Calculated properties

amorphous SiO2 with 4.1 OH/nm², tricarbonyl(trimethylenemethane)ruthenium adsorbed on a full inhibitor layer of acetic acid (bound by AcOH + OH* → C2H3O2* + H2O; 3.4 per nm²), 1.45 nm² supercell, gas pressure 10 Pa; transition-state theory on rev-vdW-DF2//r²SCAN+rVV10 (remark: not checked against measurements; one patch of a glass that a learned potential made; the slab has a lower form; with estimated vibrations); log10 of the equilibrium fractional coverage by the intact molecule at 250 °C, ignoring reactions -9.3